compound, case, method, remark, result
interfacial Rh in the Cu(111)/bcc-Ta(110) coincidence-lattice supercell, "one solute atom per 0.78 nm², with Ta strained 3.1% and -2.7% to fit a 14:10 surface-cell match at 10.2° rotation", DFT (r2SCAN), "not checked against measurements; an idealized interface, with no sites tried inside the Ta; the conductor would break within itself first", solute segregation energy from a bulk Cu substitutional site to the Ta fracture surface (negative = favourable) -1.04 eV
In at the Σ7 (321)[-111] symmetric tilt grain boundary in fcc Cu, one solute atom per 0.96 nm², DFT (r2SCAN), not checked against measurements, "surface segregation energy from a substitutional site in bulk Cu, solute at its most stable site on either fracture surface (negative if bound) -1.33 eV"
Zn at the coincidence-site interface joining Cu(001) to TiN(001), "A = 0.83 nm² per solute, coincidence lattice of 13:9 surface meshes, azimuthal rotation 33.7°, TiN strained by 1.5% and 1.5%", DFT (r2SCAN), "not checked against measurements; an idealized interface, with no sites tried inside the TiN", "ΔE_seg^s, bulk Cu substitutional site → TiN fracture surface (negative if segregation is favored) 1.51 eV"
F at the CSL interface of Cu(111) with two graphene layers, "one solute in every 0.66 nm², 12:13 surface cells coincident, 16.1° twist, graphene lattice strained by -1.5% and -1.5%", r2SCAN+rVV10, "not checked against measurements; an idealized interface, with no sites tried inside the graphene", free-surface segregation energy from a substitutional site in bulk Cu (negative if bound) (solute on the graphene fracture surface) 0.03 eV